We ran r2SCAN+U on ZnNi2IrO6 in R3, no. 146 and found that its formation energy from the elements is -1.15 eV atom⁻¹.